formula, symmetry, case, theory, conduction band minimum below the vacuum level [eV]
InGaAlBSb₄, "Cm, no. 8", "(010)-oriented surface, slab thickness = 4.3 Å", LDA, 4.14